lone Ga ad-atom on Pt(100)
functional: RPBE
remark: the same calculation in r2SCAN+rVV10 missed its lab check on barriers
Ed (hopping, easiest direction): 0.810 eV
exchange diffusion barrier with a surface atom: 0.476 eV